Calculated properties

Task: estimate the PBEsol result for Ba4Si5Ge3 (space group C2).
Answer: average distance d_avg from Ge to the 3 nearest atoms 2.562 Å and average distance d_avg from Si to the 3 nearest atoms 2.522 Å